{"compound": "VMoSi", "space_group": "P-62m", "system": "(10-10) surface, 23.0 Å film", "method": "HSE06 hybrid DFT", "density of electronic states g(E) within roughly 0.2 eV on either side of the Fermi level [states/eV per atom]": 0.349}
{"compound": "ScPd6Sn2", "space_group": "P-62m", "system": "neutral O interstitial, 27-atom cell", "method": "r2SCAN meta-GGA", "density of electronic states g(E) within roughly 0.4 eV on either side of the Fermi level [states/eV per atom]": 0.323}
{"compound": "UFe2CSi", "space_group": "Cmcm", "system": "(100) surface, 7.3 Å film", "method": "r2SCAN meta-GGA", "remark": "doubtful: the cells may be in different spin or electronic states, so their differences needn't come from the stated change", "density of electronic states g(E) within roughly 0.2 eV on either side of the Fermi level [states/eV per atom]": 0.880, "degree of spin polarisation around E_F [%]": -14.05, "maximum local spin moment [Bohr magnetons]": 2.398}
{"compound": "KAgF6", "space_group": "R-3m", "method": "DFT (PBEsol)", "calculated energy gap [eV]": 1.37}